formula & functional & V/N [Å3/atom] \\
\hline
cubic perovskite F3MgRb & PET-OMAD-S (machine-learned potential) & 13.4 \\